Relaxed structures from a DFT study of interstitial Mg at the threading screw (c-type) dislocation in AlN (P63mc)

They can include metastable forms and reference structures, such as a clean host or a free molecule. Learned potentials proposed many of the starting structures, and made any amorphous part.

The defect in the dipole's cell (Al336MgN336, charge +1, net moment 1 μB), relaxed in r2SCAN:
673
Lattice="17.0646 -18.8737 2.4891 20.2065 18.8737 -2.4891 0 0 9.9566" pbc="T T T"
N 26.649 11.678 -1.413
N 17.385 11.674 -1.329
N 15.863 14.327 -1.332
N 20.463 11.699 -1.204
N 23.557 11.699 -1.232
N 18.922 14.412 -1.113
N 22.019 14.407 -1.059
Al 14.228 9.894 -1.011
Al 26.672 9.881 -0.863
Al 15.792 7.228 -0.809
Al 17.351 9.886 -0.757
Al 15.808 12.539 -0.827
N 20.47 17.114 -0.825
Al 25.094 7.213 -0.72
Al 23.556 9.899 -0.679
Al 25.126 12.58 -0.674
Al 18.887 7.197 -0.629
Al 21.989 7.206 -0.597
Al 20.449 9.896 -0.645
Al 18.905 12.591 -0.627
Al 22.014 12.591 -0.576
Al 17.327 4.51 -0.534
Al 23.522 4.521 -0.472
Al 17.355 15.285 -0.541
Al 20.422 4.51 -0.434
Al 20.469 15.284 -0.408
Al 18.868 1.815 -0.2
Al 21.947 1.82 -0.172
Al 25.013 1.832 -0.239
N 4.931 4.516 -0.117
Al 17.294 -0.879 0.118
Al 20.4 -0.879 0.118
Al 1.836 0.887 0.066
Al 4.921 0.886 0.078
Al 32.884 0.88 0.141
Al 36.015 0.88 0.095
N 7.99 4.626 0.095
Al 14.105 -0.922 0.211
Al 23.482 -0.877 0.174
Al 7.954 0.929 0.247
N 9.341 2.086 0.178
N 32.835 4.483 0.172
N 27.92 -2.068 0.315
Al 26.508 -0.919 0.41
N 9.601 7.22 0.41
Al 15.761 -3.581 0.507
Al 6.469 3.601 0.475
N 11.069 -4.511 0.604
Al 25.059 -3.594 0.577
N 11.161 4.517 0.595
N 11.156 9.904 0.56
N 29.77 -4.473 0.706
Al 11.063 1.5 0.68
N 29.706 4.438 0.69
Al 12.664 -3.534 0.831
Al 29.664 -1.573 0.825
Al 31.338 3.483 0.848
Al 7.985 6.357 0.812
N 12.708 7.214 0.771
Al 26.595 -6.343 0.922
Al 9.454 3.781 0.885
N 28.191 7.17 0.898
N 14.258 9.904 0.89
Al 28.047 -3.772 1.019
N 12.868 1.969 1.045
N 26.638 9.868 1.037
N 7.986 -4.491 1.055
N 31.497 -1.947 1.091
N 14.273 4.56 1.111
N 15.81 7.216 1.091
N 17.362 9.897 1.141
N 15.82 12.586 1.068
Al 11.134 -6.292 1.182
N 9.572 -1.739 1.221
N 26.59 4.503 1.185
Al 11.118 6.313 1.177
N 25.068 7.197 1.176
N 23.539 9.901 1.22
N 25.1 12.593 1.228
Al 9.576 -8.997 1.323
Al 29.74 -6.291 1.292
N 4.913 -4.477 1.343
Al 29.788 6.253 1.278
N 18.891 7.187 1.27
N 21.979 7.195 1.304
Al 12.672 9.004 1.331
N 20.447 9.901 1.256
N 18.911 12.611 1.273
N 22.004 12.606 1.324
N 17.329 4.479 1.365
N 23.508 4.494 1.429
N 17.371 15.32 1.357
Al 9.572 -3.619 1.509
N 6.445 -1.776 1.522
N 28.015 1.796 1.505
N 20.418 4.482 1.467
Al 28.227 8.972 1.476
Al 14.229 11.688 1.484
N 20.468 15.309 1.491
Al 8.023 -6.303 1.554
Al 31.362 -3.678 1.62
N 34.417 -1.731 1.578
N 15.75 1.75 1.6
Al 12.696 3.686 1.569
Al 14.23 6.349 1.589
Al 15.786 9.009 1.633
N 3.368 -1.768 1.654
N 18.851 1.775 1.7
N 21.936 1.783 1.729
N 24.977 1.8 1.66
Al 28.168 3.68 1.708
Al 26.643 6.323 1.676
Al 25.1 8.995 1.735
Al 26.66 11.649 1.67
Al 15.815 14.351 1.74
Al 17.323 6.301 1.831
Al 18.892 8.991 1.812
Al 21.995 9 1.849
Al 17.353 11.681 1.751
Al 23.559 11.69 1.846
Al 6.48 -3.609 1.913
Al 15.756 3.609 1.933
Al 20.429 6.301 1.938
Al 23.532 6.313 1.895
Al 20.453 11.692 1.873
N 17.288 -0.928 2.012
N 20.405 -0.918 2.019
N 1.823 0.929 1.965
N 4.921 0.932 1.983
N 35.976 0.939 1.986
Al 25.06 3.636 2.032
Al 18.907 14.386 1.964
Al 22.017 14.382 2.019
Al 3.372 -3.597 2.066
N 14.082 -0.978 2.131
N 23.504 -0.917 2.08
N 7.958 0.94 2.111
N 32.748 1.015 2.079
Al 18.86 3.606 2.103
Al 21.961 3.614 2.134
Al 7.899 -0.887 2.218
Al 32.801 -0.912 2.181
Al 10.683 -0.722 2.203
Al 14.117 0.948 2.205
N 18.89 -14.366 2.312
N 18.865 -3.608 2.282
N 21.979 -3.604 2.316
Al 4.912 -0.908 2.325
N 26.548 -0.902 2.271
Al 35.98 -0.901 2.335
Al 20.478 17.072 2.253
N 15.768 -14.365 2.387
N 15.746 -3.619 2.402
Al 1.821 -0.904 2.354
Al 29.147 0.69 2.383
Al 17.291 0.912 2.361
Al 20.389 0.915 2.409
Al 23.458 0.922 2.43
Al 26.414 0.923 2.398
N 10.979 0.995 2.44
N 6.485 3.626 2.38
N 17.327 -11.681 2.501
N 20.439 -11.67 2.48
N 18.88 -8.983 2.522
N 17.318 -6.298 2.501
N 20.43 -6.288 2.458
N 25.093 -3.607 2.484
N 29.568 -0.993 2.534
N 23.532 -11.635 2.608
N 15.77 -9.003 2.63
N 21.986 -8.968 2.563
N 23.545 -6.291 2.565
N 14.207 -11.683 2.677
N 14.207 -6.345 2.695
N 12.636 -3.688 2.736
Al 15.728 -1.769 2.743
Al 18.85 -1.78 2.692
Al 21.95 -1.778 2.728
Al 3.378 1.788 2.657
Al 34.427 1.79 2.715
N 9.558 3.701 2.743
N 8.03 6.335 2.711
Al 17.344 -15.286 2.845
Al 20.442 -15.289 2.84
N 25.103 -8.982 2.751
N 26.647 -6.31 2.822
Al 6.452 1.79 2.767
N 31.296 3.67 2.758
N 12.642 -9.004 2.883
Al 20.418 -4.475 2.94
N 28.176 -3.676 2.886
Al 25.03 -1.778 2.881
Al 14.245 -15.29 2.994
Al 18.891 -12.589 3.021
N 11.074 -11.701 2.987
Al 17.321 -4.478 2.982
Al 23.519 -4.478 3.041
Al 9.499 1.855 3.04
Al 4.923 4.492 2.959
Al 15.79 -12.59 3.116
Al 21.981 -12.58 3.077
Al 17.341 -9.894 3.141
Al 20.433 -9.88 3.111
Al 18.881 -7.18 3.081
Al 21.974 -7.171 3.118
N 11.086 -6.313 3.082
N 11.159 6.287 3.077
Al 23.517 -9.863 3.234
N 9.536 -9.003 3.221
Al 15.791 -7.206 3.198
N 29.782 -6.271 3.19
Al 14.239 -4.544 3.184
Al 28.12 -1.845 3.214
Al 7.985 4.53 3.227
Al 32.911 4.536 3.204
N 29.738 6.285 3.182
N 12.708 8.982 3.231
Al 14.235 -9.893 3.318
Al 25.067 -7.191 3.305
Al 26.589 -4.516 3.344
Al 12.726 -1.965 3.327
Al 31.389 1.953 3.344
Al 12.679 -12.594 3.356
N 9.431 -3.73 3.379
N 28.194 8.979 3.376
N 14.265 11.679 3.382
Al 26.634 -9.868 3.488
Al 12.68 -7.211 3.478
N 7.963 -6.337 3.454
N 31.351 -3.565 3.516
N 12.664 3.524 3.466
N 14.245 6.277 3.483
Al 9.568 7.202 3.482
N 15.807 8.982 3.531
Al 11.126 -9.909 3.62
Al 28.187 -7.18 3.607
N 28.058 3.754 3.557
N 26.596 6.343 3.573
N 25.078 9.002 3.634
Al 11.123 9.895 3.64
N 17.381 11.671 3.647
N 26.641 11.665 3.571
N 15.866 14.343 3.623
Al 11.104 -4.522 3.668
Al 11.074 4.504 3.693
N 17.341 6.273 3.73
N 18.908 8.976 3.711
N 21.995 8.991 3.75
N 23.554 11.703 3.746
Al 9.571 -7.217 3.839
Al 29.726 -4.493 3.79
N 6.44 -3.578 3.822
N 10.97 -1.374 3.803
N 15.776 3.565 3.823
Al 29.753 4.514 3.772
N 20.436 6.279 3.837
N 23.523 6.29 3.796
N 20.464 11.695 3.773
N 29.619 1.42 3.897
N 25.053 3.597 3.935
Al 12.66 7.197 3.862
N 18.93 14.398 3.864
N 22.024 14.406 3.92
N 3.354 -3.571 3.966
N 18.872 3.577 4.001
N 21.965 3.582 4.032
Al 28.217 7.2 3.967
Al 14.225 9.885 3.97
N 7.92 -0.867 4.066
N 32.88 -0.813 4.093
N 14.108 0.864 4.119
Al 26.664 9.876 4.119
Al 15.806 12.549 4.141
Al 7.976 -4.599 4.171
Al 9.296 -2.06 4.202
N 4.902 -0.874 4.224
N 35.998 -0.863 4.23
N 26.528 0.904 4.245
Al 14.187 4.49 4.164
Al 15.769 7.194 4.168
Al 17.343 9.877 4.219
N 20.495 17.106 4.153
N 1.822 -0.873 4.253
N 17.292 0.878 4.253
N 20.405 0.885 4.307
N 23.494 0.89 4.327
Al 12.43 1.762 4.272
Al 26.583 4.617 4.298
Al 18.876 7.191 4.347
Al 25.077 7.233 4.261
Al 20.444 9.893 4.334
Al 23.549 9.905 4.3
Al 25.125 12.583 4.305
Al 4.914 -4.503 4.421
Al 31.403 -1.885 4.368
Al 27.926 2.072 4.376
Al 17.298 4.498 4.441
Al 21.98 7.205 4.382
Al 18.906 12.582 4.351
Al 22.013 12.591 4.403
Al 17.366 15.267 4.439
Al 20.412 4.506 4.544
Al 23.512 4.521 4.507
N 15.798 -1.825 4.638
N 18.884 -1.807 4.591
N 21.997 -1.802 4.63
Al 34.429 -1.796 4.637
N 3.415 1.818 4.555
Al 15.688 1.805 4.618
N 34.531 1.857 4.596
Al 20.475 15.279 4.57
N 17.332 -15.25 4.743
N 20.443 -15.256 4.74
Al 3.37 -1.806 4.739
Al 6.449 -1.808 4.659
N 6.544 1.815 4.668
N 20.44 -4.491 4.84
N 25.131 -1.796 4.785
Al 18.838 1.813 4.771
Al 21.944 1.821 4.812
Al 25.025 1.839 4.784
N 14.215 -15.236 4.883
N 18.89 -12.569 4.92
N 17.33 -4.504 4.881
N 23.563 -4.489 4.944
N 9.727 1.86 4.899
N 4.96 4.508 4.861
N 15.775 -12.566 5.014
N 21.997 -12.562 4.977
N 17.337 -9.89 5.04
N 20.443 -9.875 5.012
N 18.888 -7.188 4.981
N 21.998 -7.177 5.019
Al 1.862 0.891 5.042
Al 17.344 -17.08 5.144
N 23.548 -9.865 5.133
N 15.792 -7.226 5.095
N 14.266 -4.62 5.079
N 28.302 -1.811 5.093
Al 17.335 -0.88 5.085
Al 20.427 -0.878 5.097
Al 4.964 0.884 5.067
Al 36.06 0.898 5.051
N 8.072 4.523 5.118
N 32.954 4.656 5.098
N 12.659 -12.537 5.242
N 14.217 -9.877 5.215
N 25.11 -7.19 5.202
N 26.672 -4.506 5.233
N 12.911 -2.082 5.161
Al 14.297 -0.925 5.237
Al 23.534 -0.87 5.164
Al 8.153 0.923 5.175
Al 33.061 0.944 5.192
N 31.67 2.135 5.169
Al 26.699 -0.886 5.316
Al 18.895 -14.387 5.39
N 26.67 -9.877 5.387
N 12.652 -7.214 5.38
Al 18.883 -3.575 5.361
Al 21.984 -3.573 5.393
N 9.616 7.206 5.379
Al 15.797 -14.385 5.471
N 11.094 -9.899 5.521
N 28.232 -7.192 5.505
Al 20.434 -6.271 5.537
Al 15.787 -3.596 5.468
Al 6.495 3.584 5.47
N 11.158 9.895 5.539
Al 17.347 -11.689 5.58
Al 20.439 -11.68 5.558
Al 18.89 -8.98 5.6
Al 21.982 -8.968 5.645
Al 17.341 -6.284 5.575
Al 23.535 -6.272 5.646
N 11.091 -4.513 5.568
Al 25.086 -3.571 5.578
N 11.183 4.51 5.586
Al 14.247 -11.673 5.746
Al 23.521 -11.662 5.696
Al 15.803 -9.001 5.709
N 9.541 -7.211 5.74
N 29.802 -4.501 5.681
Al 11.184 -1.503 5.657
Al 29.945 1.575 5.695
N 29.741 4.494 5.665
Al 25.083 -8.98 5.83
Al 14.269 -6.353 5.788
Al 9.59 3.532 5.807
Al 8.026 6.3 5.782
N 12.705 7.2 5.758
Al 26.636 -6.292 5.896
Al 12.798 -3.778 5.866
Al 28.19 -3.556 5.915
Al 31.489 3.845 5.87
N 28.188 7.196 5.87
N 14.259 9.889 5.868
Al 12.683 -9.001 5.96
N 9.379 -1.968 6.015
N 14.261 4.49 6.047
N 26.647 9.895 6.019
N 15.843 12.548 6.039
Al 11.131 -11.687 6.072
Al 11.132 -6.31 6.146
N 7.973 -4.557 6.075
N 15.804 7.193 6.064
N 17.366 9.879 6.117
N 31.455 -1.864 6.21
N 12.676 1.736 6.215
N 28.112 1.915 6.201
N 26.599 4.545 6.197
Al 11.116 6.291 6.167
N 18.894 7.182 6.248
N 25.072 7.212 6.161
N 20.451 9.898 6.234
N 23.542 9.908 6.2
N 25.111 12.606 6.204
Al 9.578 -8.999 6.298
Al 29.739 -6.288 6.276
N 4.913 -4.471 6.321
N 17.332 4.481 6.343
Al 29.78 6.296 6.262
N 21.984 7.192 6.282
Al 12.673 8.992 6.31
N 18.919 12.601 6.253
N 22.011 12.608 6.303
N 17.384 15.302 6.348
N 20.428 4.48 6.444
N 23.523 4.484 6.407
Al 9.55 -3.686 6.539
N 34.475 -1.775 6.531
N 15.803 1.779 6.521
Al 12.676 3.618 6.499
Al 14.224 6.303 6.542
Al 28.23 8.993 6.455
Al 14.238 11.674 6.453
N 20.479 15.306 6.469
Al 8.017 -6.345 6.556
Al 31.347 -3.669 6.573
N 3.39 -1.766 6.64
N 6.495 -1.747 6.555
Mg 29.708 -1.005 6.561
Al 15.785 8.992 6.605
Al 26.682 11.686 6.648
N 18.877 1.777 6.671
N 21.979 1.779 6.71
N 25.099 1.77 6.676
Al 28.167 3.666 6.666
Al 26.649 6.348 6.669
Al 25.106 9.011 6.716
Al 17.365 11.659 6.728
Al 15.846 14.296 6.724
Al 17.326 6.3 6.809
Al 18.897 8.985 6.79
Al 22.001 8.999 6.828
Al 23.57 11.697 6.824
Al 6.487 -3.604 6.892
N 1.873 0.928 6.941
Al 15.764 3.613 6.91
Al 20.434 6.299 6.915
Al 23.54 6.31 6.872
Al 20.461 11.689 6.852
Al 18.921 14.379 6.942
N 17.384 -17.045 7.038
Al 3.378 -3.596 7.049
N 17.336 -0.927 6.991
N 20.44 -0.917 6.997
N 4.974 0.934 6.961
N 33.166 0.915 7.027
N 36.09 0.935 6.951
Al 25.084 3.626 7.01
Al 22.029 14.384 6.997
N 14.293 -0.941 7.103
N 23.565 -0.917 7.059
N 8.175 0.98 7.094
Al 18.869 3.608 7.077
Al 21.974 3.611 7.114
Al 8.127 -0.945 7.166
N 26.784 -0.935 7.246
Al 32.928 -0.913 7.157
Al 11.572 0.709 7.193
N 30.347 0.795 7.219
Al 14.351 0.886 7.213
Al 20.491 17.072 7.229
N 18.91 -14.363 7.29
N 18.883 -3.606 7.261
N 21.998 -3.602 7.292
Al 1.843 -0.905 7.333
Al 4.952 -0.906 7.309
Al 36.013 -0.904 7.304
Al 17.334 0.914 7.334
Al 26.712 0.972 7.322
N 15.803 -14.349 7.37
N 20.44 -6.289 7.436
N 15.771 -3.621 7.374
N 11.265 -1.008 7.425
Al 20.42 0.916 7.385
Al 23.527 0.922 7.402
N 6.51 3.623 7.365
N 17.344 -11.673 7.479
N 20.453 -11.673 7.459
N 18.89 -8.982 7.5
N 21.998 -8.975 7.543
N 17.33 -6.297 7.476
N 23.555 -6.286 7.545
N 25.119 -3.596 7.472
N 23.558 -11.666 7.592
N 14.242 -11.629 7.646
N 15.784 -8.985 7.608
Al 3.416 1.788 7.632
N 25.11 -8.988 7.727
N 14.225 -6.329 7.688
N 12.694 -3.702 7.725
Al 18.882 -1.778 7.674
Al 21.985 -1.775 7.704
Al 6.529 1.772 7.702
Al 34.603 1.791 7.734
Al 31.717 1.889 7.728
N 9.618 3.686 7.712
N 31.383 3.714 7.727
N 8.044 6.345 7.673
Al 17.365 -15.283 7.825
Al 20.461 -15.289 7.817
N 26.664 -6.316 7.786
N 28.242 -3.633 7.826
Al 15.802 -1.785 7.765
Al 25.113 -1.752 7.825
N 12.648 -8.988 7.862
Al 20.433 -4.474 7.918
Al 4.937 4.486 7.941
Al 14.271 -15.259 7.952
Al 18.902 -12.587 7.999
N 11.09 -11.674 7.98
N 11.091 -6.285 8.048
Al 17.337 -4.482 7.957
Al 23.535 -4.47 8.023
Al 12.753 -1.857 8.029
Al 15.805 -12.573 8.087
Al 21.995 -12.588 8.058
Al 17.349 -9.887 8.12
Al 20.441 -9.882 8.09
Al 18.889 -7.18 8.059
Al 21.983 -7.174 8.096
N 11.164 6.31 8.067
Al 23.531 -9.88 8.209
N 9.54 -8.979 8.2
Al 15.805 -7.195 8.184
N 29.78 -6.291 8.18
Al 14.27 -4.526 8.211
Al 8.015 4.545 8.157
Al 32.953 4.537 8.239
N 29.733 6.247 8.163
N 12.711 8.996 8.209
Al 12.736 -12.502 8.346
Al 14.252 -9.861 8.299
Al 25.077 -7.193 8.275
Al 26.625 -4.519 8.268
Al 9.53 1.965 8.301
N 9.584 -3.527 8.436
N 12.818 3.727 8.368
N 14.285 6.334 8.443
N 28.197 8.968 8.356
N 14.266 11.686 8.354
Al 26.636 -9.882 8.464
Al 12.685 -7.195 8.452
N 8.002 -6.276 8.451
N 31.419 -3.705 8.455
Al 28.109 -1.928 8.463
Al 9.569 7.206 8.465
N 15.818 9.002 8.506
Al 11.128 -9.884 8.603
Al 28.186 -7.191 8.59
N 28.125 3.548 8.572
N 26.624 6.299 8.563
N 25.09 8.992 8.612
Al 11.122 9.892 8.618
Al 11.175 -4.503 8.667
Al 11.146 4.522 8.653
Al 29.799 4.457 8.749
N 17.353 6.284 8.711
N 18.913 8.98 8.69
N 21.999 8.991 8.727
Al 9.588 -7.193 8.831
Al 29.763 -4.512 8.755
N 6.471 -3.562 8.783
N 11.283 1.365 8.788
N 15.806 3.579 8.82
N 20.444 6.281 8.815
N 23.531 6.287 8.77
Al 12.677 7.214 8.828
N 3.372 -3.569 8.947
N 29.868 -1.239 8.883
N 25.055 3.587 8.905
N 32.96 -0.858 9.041
Al 30.06 0.578 8.952
N 18.888 3.579 8.977
N 21.973 3.583 9.012
Al 28.229 7.184 8.957
Al 8.057 -4.488 9.13
N 8.137 -0.863 9.08
N 14.332 0.865 9.06
Al 31.549 -2.007 9.205
Al 9.81 -1.761 9.232
N 1.839 -0.875 9.232
N 4.955 -0.873 9.201
N 36.014 -0.868 9.207
N 17.345 0.878 9.232
N 26.544 0.864 9.248
Al 12.954 2.058 9.19
Al 14.27 4.599 9.164
N 20.415 0.883 9.281
N 23.485 0.879 9.293
Al 26.625 4.544 9.255
Al 4.943 -4.49 9.397
N 3.38 1.819 9.531
Al 6.555 -1.8 9.575
N 18.851 -1.807 9.574
N 21.958 -1.809 9.602
Al 34.456 -1.801 9.628
N 6.46 1.831 9.597
N 34.442 1.818 9.636
Al 27.975 1.922 9.598
N 17.356 -15.25 9.726
N 20.461 -15.255 9.717
Al 3.402 -1.803 9.71
N 15.717 -1.81 9.666
N 25.039 -1.819 9.719
Al 15.796 1.811 9.661
N 31.31 1.761 9.688
N 20.422 -4.493 9.818
N 14.248 -15.244 9.862
N 18.894 -12.566 9.899
N 17.303 -4.497 9.859
N 23.533 -4.501 9.921
N 12.537 -1.861 9.887
N 15.781 -12.557 9.988
N 22.001 -12.568 9.957
N 17.33 -9.879 10.02
N 20.439 -9.875 9.99
N 18.875 -7.184 9.96
N 21.986 -7.182 9.995
Al 17.405 -17.082 10.127
N 23.541 -9.873 10.106
N 15.766 -7.196 10.081
N 14.186 -4.52 10.102
N 12.681 -12.539 10.247
N 14.215 -9.87 10.198
N 25.085 -7.22 10.173
N 26.597 -4.606 10.163
Al 18.864 -3.575 10.339
Al 15.816 -14.374 10.442
Al 18.91 -14.383 10.369
N 26.667 -9.877 10.366
N 12.636 -7.205 10.35
Al 21.964 -3.576 10.371
Al 20.442 -11.68 10.536
N 11.09 -9.902 10.501
N 28.221 -7.192 10.493
Al 20.425 -6.272 10.514
Al 17.349 -11.682 10.558
Al 18.886 -8.977 10.579
Al 21.977 -8.971 10.62
Al 17.328 -6.276 10.559
Al 23.522 -6.282 10.62
Al 14.259 -11.664 10.738
Al 23.526 -11.667 10.665
Al 15.793 -8.982 10.69
N 9.544 -7.204 10.727
Al 25.071 -8.995 10.807
Al 14.227 -6.299 10.76
Al 12.678 -8.993 10.939
Al 11.128 -11.697 11.047
N 17.344 -17.054 12.028
